First-principles data

We ran r²SCAN on TaCrGe (P4/nmm, no. 129) and found that its shear elastic modulus is 79 GPa and its elastic modulus is 205 GPa. When Hg2CdO3 (Ama2) is calculated with r2SCAN+rVV10, the shear elastic modulus is 13 GPa and the elastic modulus is 36 GPa. When TiMoBe4 (F-43m) is calculated with r²SCAN, the shear elastic modulus is 115 GPa and the elastic modulus is 280 GPa. We ran r²SCAN on Mg$_2$V$_2$O$_7$ (P$\bar{3}$1m, no. 162) and found that its shear elastic modulus is 42 GPa and its elastic modulus is 111 GPa. We ran PBE on CaAu2 (Imma) and found that its shear elastic modulus is 14.2 GPa and its elastic modulus is 40 GPa. When CoRu$_2$Ga$_2$Al (P4/mmm, no. 123) is calculated with r²SCAN, the shear elastic modulus is 103 GPa and the elastic modulus is 264 GPa. When β-SrHfS$_3$ is calculated with r²SCAN, the shear elastic modulus is 43 GPa and the elastic modulus is 110 GPa. When Nb$_3$Zn$_4$Al$_3$ (Cmmm, no. 65) is calculated with r²SCAN, the shear elastic modulus is 84 GPa and the elastic modulus is 210 GPa. When FeO(OH) (Pca2$_1$, no. 29) is calculated with r2SCAN+U, the shear elastic modulus is 89 GPa and the elastic modulus is 224 GPa. When PbOsCl$_6$ (R$\bar{3}$, no. 148) is calculated with r2SCAN+rVV10, the shear elastic modulus is 13 GPa and the elastic modulus is 34 GPa. We ran r²SCAN on NdThOs3Si3 (P4/nmm) and found that its shear elastic modulus is 71.2 GPa and its elastic modulus is 180 GPa. When RbFe2Br2F5 (I4/mmm) is calculated with r2SCAN+rVV10, the shear elastic modulus is 22.1 GPa and the elastic modulus is 54.9 GPa. We ran r2SCAN+U on AlU$_3$O$_6$(OH)$_6$ (R$\bar{3}$, no. 148) and found that its shear elastic modulus is 46.5 GPa and its elastic modulus is 109 GPa. We ran r²SCAN on EuYbBe$_2$Si$_2$ (P$\bar{3}$m1, no. 164) and found that its shear elastic modulus is 67.2 GPa and its elastic modulus is 153 GPa. When Cs2Hg3S4 (C2/c) (no spin) is calculated with r2SCAN+rVV10, the shear elastic modulus is 9 GPa and the elastic modulus is 23 GPa. We ran r2SCAN+rVV10 on rhombohedral CsGeBr$_3$ and found that its shear elastic modulus is 10 GPa and its elastic modulus is 24 GPa. When MoOsB (Pnma, no. 62) is calculated with r²SCAN, the shear elastic modulus is 99 GPa and the elastic modulus is 271 GPa. When Ca$_2$Y$_2$Sb$_2$O (I4/mmm, no. 139) is calculated with r2SCAN+rVV10, the shear elastic modulus is 41 GPa and the elastic modulus is 103 GPa. When LaNi$_4$Zn (P$\bar{6}$m2, no. 187) is calculated with r²SCAN, the shear elastic modulus is 54.3 GPa and the elastic modulus is 144 GPa. We ran r2SCAN+rVV10 on AgPbAuO$_2$ (C2/c, no. 15) and found that its shear elastic modulus is 16 GPa and its elastic modulus is 45 GPa. When Na5P3O10 (C2/c) is calculated with r²SCAN, the shear elastic modulus is 24.2 GPa and the elastic modulus is 62 GPa. We ran r2SCAN+rVV10 on NaZn$_4$Sb$_3$ (P6$_3$/mmc, no. 194) and found that its shear elastic modulus is 9 GPa and its elastic modulus is 26 GPa. When CdS$_2$O$_7$ (P2$_1$, no. 4) is calculated with r²SCAN, the shear elastic modulus is 14.4 GPa and the elastic modulus is 35 GPa. We ran r2SCAN+rVV10 on Rb$_4$PtC$_{16}$Cl$_6$ (Cm, no. 8) and found that its shear elastic modulus is 36 GPa and its elastic modulus is 90 GPa. When NbSiN$_3$ (P3m1, no. 156) is calculated with r2SCAN+rVV10, the shear elastic modulus is 59.5 GPa and the elastic modulus is 150 GPa. When ordered Rb$_{0.5}$Na$_{1.5}$PtC$_2$ (Pm, no. 6) is calculated with r2SCAN+rVV10, the shear elastic modulus is 22 GPa and the elastic modulus is 57 GPa. We ran r²SCAN on ZrSiP$_2$N$_6$ (C2/c, no. 15) and found that its shear elastic modulus is 176.2 GPa and its elastic modulus is 427 GPa. We ran r²SCAN on BaP2N4 (P6322) and found that its shear elastic modulus is 87 GPa and its elastic modulus is 220 GPa. We ran PBE on TaOs3 (Pm-3m) and found that its shear elastic modulus is 169.1 GPa and its elastic modulus is 434 GPa. We ran r²SCAN on MnCoRhSb (F$\bar{4}$3m, no. 216) and found that its shear elastic modulus is 71 GPa and its elastic modulus is 187 GPa. When UTc$_2$B$_6$ (R$\bar{3}$m, no. 166) is calculated with r²SCAN, the shear elastic modulus is 210 GPa and the elastic modulus is 501 GPa. We ran r²SCAN on Cs$_2$PtO$_2$ (Immm, no. 71) and found that its shear elastic modulus is 26 GPa and its elastic modulus is 69 GPa.